First-principles data

r²SCAN run on YbZn11 [I4_1/amd] finished: 5d-projected electron count per Yb site in the occupied bands = 3.1, Yb 5d-band center vs. E_F (occupied states) = -3.21 eV, 4f-projected electron count per Yb site in the occupied bands = 13.8, Yb 4f-band center vs. E_F (occupied states) = -0.34 eV, 3d-projected electron count per Zn site in the occupied bands = 10, Zn 3d-band center vs. E_F (occupied states) = -7.95 eV
r²SCAN+rVV10 run on K2SrCdBi2 [Pmc21] finished: 3p-projected electron count per K site in the occupied bands = 6.0, centre of gravity of the occupied K 3p states with respect to the top of the valence band = -15.16 eV, 4d-projected electron count per Cd site in the occupied bands = 10, centre of gravity of the occupied Cd 4d states with respect to the top of the valence band = -8.76 eV, 6s-projected electron count per Bi site in the occupied bands = 1.8, centre of gravity of the occupied Bi 6s states with respect to the top of the valence band = -10.22 eV
r²SCAN run on Hg3(AsO4)Br [P2_13] finished: 2p-projected electron count per O site in the occupied bands = 5.1, centre of gravity of the occupied O 2p states with respect to the top of the valence band = -2.93 eV, 4p-projected electron count per Br site in the occupied bands = 5.6, centre of gravity of the occupied Br 4p states with respect to the top of the valence band = -1.24 eV
r²SCAN run on Sc3PtGa2 [P4/mmm] finished: 3d-projected electron count per Sc site in the occupied bands = 1.9, Sc 3d-band center vs. E_F (occupied states) = -2.40 eV, 5d-projected electron count per Pt site in the occupied bands = 9.0, Pt 5d-band center vs. E_F (occupied states) = -3.90 eV, 4s-projected electron count per Ga site in the occupied bands = 1.2, Ga 4s-band center vs. E_F (occupied states) = -6.78 eV
r²SCAN+U run on Rb2MoF6 [P-3m1] finished: 4p-projected electron count per Rb site in the occupied bands = 6.0, centre of gravity of the occupied Rb 4p states with respect to the top of the valence band = -9.25 eV, 4d-projected electron count per Mo site in the occupied bands = 3.4, centre of gravity of the occupied Mo 4d states with respect to the top of the valence band = -3.90 eV, 2p-projected electron count per F site in the occupied bands = 5.6, centre of gravity of the occupied F 2p states with respect to the top of the valence band = -4.09 eV
r²SCAN run on Sc4IrTe [Pnma] finished: 3d-projected electron count per Sc site in the occupied bands = 1.9, Sc 3d-band center vs. E_F (occupied states) = -1.81 eV, 5d-projected electron count per Ir site in the occupied bands = 8.1, Ir 5d-band center vs. E_F (occupied states) = -3.09 eV, 5s-projected electron count per Te site in the occupied bands = 1.7, Te 5s-band center vs. E_F (occupied states) = -12.68 eV
r²SCAN run on GdIn [Pmmm] finished: 5d-projected electron count per Gd site in the occupied bands = 2.2, Gd 5d-band center vs. E_F (occupied states) = -1.77 eV, 4f-projected electron count per Gd site in the occupied bands = 7.0, Gd 4f-band center vs. E_F (occupied states) = -5.54 eV, 5s-projected electron count per In site in the occupied bands = 1.1, In 5s-band center vs. E_F (occupied states) = -5.53 eV
r²SCAN+rVV10 run on Tl2CaUSe4 [P2/m] finished: 6s-projected electron count per Tl site in the occupied bands = 1.9, centre of gravity of the occupied Tl 6s states with respect to the top of the valence band = -4.91 eV, 6p-projected electron count per Tl site in the occupied bands = 0.9, 6d-projected electron count per U site in the occupied bands = 2.4, 5f-projected electron count per U site in the occupied bands = 2.9, centre of gravity of the occupied U 5f states with respect to the top of the valence band = -0.87 eV
r²SCAN run on Rh4IrIn5 [P4/mmm] finished: 5p-projected electron count per In site in the occupied bands = 2.0, In 5p-band center vs. E_F (occupied states) = -4.30 eV
r²SCAN run on La8Cu3O16 [P1] finished: 5d-projected electron count per La site in the occupied bands = 1.1, centre of gravity of the occupied La 5d states with respect to the top of the valence band = -3.02 eV, 4f-projected electron count per La site in the occupied bands = 0.2, centre of gravity of the occupied La 4f states with respect to the top of the valence band = -2.16 eV, 3d-projected electron count per Cu site in the occupied bands = 9.1, centre of gravity of the occupied Cu 3d states with respect to the top of the valence band = -3.16 eV
r²SCAN run on Hf4CAs2N [P-3m1] finished: 4p-projected electron count per As site in the occupied bands = 3.7, As 4p-band center vs. E_F (occupied states) = -3.28 eV, 2p-projected electron count per N site in the occupied bands = 4.1, N 2p-band center vs. E_F (occupied states) = -5.41 eV
r²SCAN run on ScHfZn4 [Pmmm] finished: 3d-projected electron count per Sc site in the occupied bands = 2.2, Sc 3d-band center vs. E_F (occupied states) = -1.66 eV, 5d-projected electron count per Hf site in the occupied bands = 3.7, Hf 5d-band center vs. E_F (occupied states) = -1.95 eV, 3d-projected electron count per Zn site in the occupied bands = 9.9, Zn 3d-band center vs. E_F (occupied states) = -7.33 eV
r²SCAN run on Sc5ZnSn3 [P6_3/mcm] finished: 3d-projected electron count per Sc site in the occupied bands = 1.9, Sc 3d-band center vs. E_F (occupied states) = -1.61 eV, 3d-projected electron count per Zn site in the occupied bands = 9.9, Zn 3d-band center vs. E_F (occupied states) = -7.59 eV, 5s-projected electron count per Sn site in the occupied bands = 1.4, Sn 5s-band center vs. E_F (occupied states) = -7.74 eV
r²SCAN run on YPt6Cu6 [Immm] finished: 4d-projected electron count per Y site in the occupied bands = 2.0, Y 4d-band center vs. E_F (occupied states) = -3.23 eV, 5d-projected electron count per Pt site in the occupied bands = 9.2, Pt 5d-band center vs. E_F (occupied states) = -3.01 eV, 3d-projected electron count per Cu site in the occupied bands = 9.7, Cu 3d-band center vs. E_F (occupied states) = -2.69 eV
r²SCAN run on Sc3Zr2In [Pmc2_1] finished: 5p-projected electron count per In site in the occupied bands = 2.6, In 5p-band center vs. E_F (occupied states) = -2.05 eV
r²SCAN run on MgZrAl2 [P4/mmm] finished: 4d-projected electron count per Zr site in the occupied bands = 3.6, Zr 4d-band center vs. E_F (occupied states) = -2.04 eV, 3p-projected electron count per Al site in the occupied bands = 2.5, Al 3p-band center vs. E_F (occupied states) = -3.05 eV